Simulation summary

| formula | symmetry | method | remark | net magnetic moment [μB/atom] |
|---|---|---|---|---|
| Ca2LaCu6 | P6/mmm | r2SCAN | - | 0.00 |
| Fe2Rh5Si | P4/mmm | r2SCAN | - | 1.07 |
| K4Bi2O5 | P-1 | r2SCAN | - | 0.00 |
| LaSeI | Pmmn | r2SCAN | - | 0.00 |
| monoclinic Ag2IrO4 | C2/m, monoclinic | r2SCAN | the magnetic order is undecided | 0.12 |
| LiLu2Te3 | Immm | r2SCAN+rVV10 | - | 0.00 |
| monoclinic K2Zn3O4 | C2/c, monoclinic | r2SCAN | - | 0.00 |
| tetragonal PbLa4Se3 | I4/mmm, tetragonal | r2SCAN | - | 0.00 |
| ScNi4P2 | P42/mnm | r2SCAN | - | 0.00 |
| rhombohedral Pt3Cd2 | R32, rhombohedral | r2SCAN | - | 0.00 |
| tetragonal Ag2ZnSnTe4 | I-4, tetragonal | r2SCAN | - | 0.00 |
| monoclinic indium orthoniobate | - | HSE06+D3 | - | 0.00 |
| Sc3SbTe3 | I4132 | r2SCAN+rVV10 | - | 0.00 |
| tetragonal LiSc4GeTe4 | I4/m, tetragonal | r2SCAN+rVV10 | - | 0.00 |
| orthorhombic strontium hafnium oxide | Pnma, orthorhombic | r2SCAN | - | 0.00 |
| tetragonal CsSn2Bi2 | I4/mmm, tetragonal | r2SCAN+rVV10 | - | 0.00 |
| gamma-Nb4N3 | I4/mmm | r2SCAN+rVV10 | - | 0.00 |
| monoclinic Cu2CdSnTeSe3 | Cm, monoclinic | r2SCAN | - | 0.00 |
| monoclinic Nb2O4F | P21/c, monoclinic | r2SCANh | - | 0.00 |
| tetragonal Ti3BiTe | P4/nmm, tetragonal | r2SCAN | - | 0.00 |
| trigonal Pb2Pr4Cl3 | P-3m1, trigonal | rev-vdW-DF2 | 4f moments left out | 0.00 |
| tetragonal IrPt2Au | P4/mmm, tetragonal | r2SCAN | - | 0.00 |
| monoclinic Ag3MgF6 | P21/c, monoclinic | r2SCAN | the magnetic order is undecided | 0.10 |
| tetragonal NaCd2Bi2 | P4/nmm, tetragonal | r2SCAN+rVV10 | - | 0.00 |
| cubic cobaltous oxide | Fm-3m, cubic | r2SCAN | - | 0.00 |
| monoclinic Mg8In | C2/m, monoclinic | r2SCAN | - | 0.00 |
| AgMg2InTe4 | I-42m | r2SCAN+rVV10 | - | 0.00 |
| orthorhombic Ba2Ta2O7 | Cmcm, orthorhombic | HSE06 | - | 0.00 |
| monoclinic SrCaCoN2 | C2/m, monoclinic | r2SCAN | - | 0.00 |
| orthorhombic Mn2CoGe3 | Cmmm, orthorhombic | r2SCAN | - | 0.00 |
| Hg3Bi4Sb2 | P-1 | r2SCAN+rVV10 | - | 0.00 |
| tetragonal ZrCo2Si2 | I4/mmm, tetragonal | PBEsol | - | 0.00 |